VMoSi (space group P-62m), at 3 GPa | vdW-DF-cx | mean atomic volume 13.8 Å^3/atom
LuScAl<sub>2</sub>O<sub>6</sub> (space group R3) | r²SCAN | mean atomic volume 9.9 Å^3/atom
Co<sub>3</sub>NiGeSi<sub>3</sub> (space group R3), +2% biaxial strain in the (0001) plane | GFN1-xTB (tight binding) | total energy per atom referenced to zero strain 6.297 meV/atom | average in-plane stress (tensile positive) 3.973 GPa
Sn2S3Se (space group P-6m2) | PBE+D3(BJ) | E<sub>f</sub> -0.22 eV/atom